Q: What does DFT-HSE06 give for an In_Si center in SrSi2-type barium disilicide (1-in-16 replacement) (remark: doubtful)?
A: The energy of substitution is 0.4 eV.